Calculated properties

formula; space group; method; calculated band gap [eV]
BaSnS3; Pnma; HSE; 1.69